First-principles data

At the GGA-PBEsol level, the (001) face of Cu2 F5 Li1 [Cmcm] (9.7 Å film) shows a net magnetic moment of 0.25 μB/atom. At the DFT-LDA level, the (11-20) surface of CoZnOS [P3m1] (3.4 Å film) shows a net magnetic moment of 0.68 μB/atom. According to GGA-PBE, a thin film exposing the (110) face of O1 Zn1 (about 10 Å thick, with Ni for the outermost Zn) has a net magnetic moment of 0.33 μB/atom. At the PBEsol+U level, Ba1 Ni1 O6 Sr1 W1 [F-43m] shows a net magnetic moment of 0.20 μB/atom. At the revPBE level, the (001) surface of rutile VO2 [P42/mnm] (7.0 Å film) shows a net magnetic moment of 0.20 μB/atom. According to WC, the (110) face of L21 CrCo2Al (4.0 Å film) has a net magnetic moment of 0.00 μB/atom. According to r²SCAN, Co1 Fe5 Ga2 Ti4 [Amm2] (remark: doubtful) has a net magnetic moment of 0.62 μB/atom. According to GGA-PBEsol, B20 MnSi [P213] has a net magnetic moment of 0.46 μB/atom. Experiment gives it a saturation moment per atom of 0.2 μB (magnetization measurement). According to r2SCAN+D3(BJ), GdGaO3 [C2/m] has a net magnetic moment of 1.40 μB/atom. At the GGA-PBE level, Au1 Co1 [P4/mmm] shows a net magnetic moment of 0.90 μB/atom. At the r2SCAN+rVV10 level, the (101) face of L10 NiFe (8.2 Å film) shows a net magnetic moment of 1.82 μB/atom. According to GGA-PBEsol, the (10-11) face of Fe1 Ni2 Pt2 [R-3m] (4.6 Å film) has a net magnetic moment of 0.89 μB/atom. According to rVV10, Cd1 Cl4 Ni1 [C2/m] has a net magnetic moment of 0.33 μB/atom. According to WC, Hf1 Nb1 O8 Ti1 Zr1 [P2] has a net magnetic moment of 0.05 μB/atom. At the r²SCAN level, a (110) film of Cu (about 9 Å thick, with Ni for the outermost Cu) shows a net magnetic moment of 0.17 μB/atom. According to GGA-PBEsol, the (11-20) face of Al1 Co1 [P-6m2] (8.1 Å film) has a net magnetic moment of 0.31 μB/atom. At the LAK level, a sheet of MgFeClI3 shows a net magnetic moment of 0.67 μB/atom. According to GGA-PBEsol, Co1 Fe1 Mn1 [Fmm2] (remark: doubtful) has a net magnetic moment of 1.71 μB/atom. According to GGA-PBEsol, the (100) face of Rh2 Sn1 V1 [I4/mmm] (6.0 Å film) has a net magnetic moment of 0.37 μB/atom. At the vdW-DF-C09 level, a thin film exposing the (0001) face of Mn3 Sn1 (about 8 Å thick) shows a net magnetic moment of 1.54 μB/atom. At the GGA-PBE level, Fe3 Ni1 O4 [Pm-3m] shows a net magnetic moment of 1.75 μB/atom. According to GGA-PBE, the (111) surface of Co [Fm-3m] (14.2 Å film) (remark: doubtful) has a net magnetic moment of 1.72 μB/atom. According to GGA-PBE, O4 V1 W1 [Cmmm] (remark: not the ground state) has a net magnetic moment of 0.33 μB/atom. According to GGA-PBEsol, the (11-20) face of Co1 Ge1 Mn1 [P63/mmc] (8.0 Å film) has a net magnetic moment of 1.16 μB/atom. According to GGA-PBEsol, the (11-20) face of As1 Mn1 O3 [R3m] (10.9 Å film) has a net magnetic moment of 0.80 μB/atom. According to rVV10, a two-dimensional structure of F12 Mn1 Sb2 [P-1] (1 layer) has a net magnetic moment of 0.33 μB/atom. According to GGA-PBE, the (100) face of Mn1 P1 V1 [P4/nmm] (6.9 Å film) (remark: doubtful) has a net magnetic moment of 0.50 μB/atom. At the GGA-PBE level, ordered MnGa0.5Al0.5 [Pmmm] shows a net magnetic moment of 1.21 μB/atom. According to revTPSS, Mn3Ti2NbP6 [P-31m] has a net magnetic moment of 0.65 μB/atom. At the GGA-PBEsol level, the (100) surface of TaMnSi4 [C2/m] (15.6 Å film) shows a net magnetic moment of 0.20 μB/atom. At the r²SCAN level, the (010) face of Fe2 H2 Ti1 Zr1 [Amm2] (6.0 Å film) (remark: doubtful) shows a net magnetic moment of 0.38 μB/atom. According to GGA-PBE, PbCaTiRuO6 [I-4] has a net magnetic moment of 0.20 μB/atom.